DFT results

SbAs2Se6 (C2/c) by r²SCAN+rVV10 => D_calc 5.43 g/cm3, decomposition energy (negative if stable) 111 meV per atom, cohesion energy 2.84 eV per atom, N(EF) 0.28 per eV per atom
PbGa2O4 (Ama2) by r²SCAN+rVV10 => D_calc 6.55 g/cm3, decomposition energy (negative if stable) 20 meV per atom, cohesion energy 4.81 eV per atom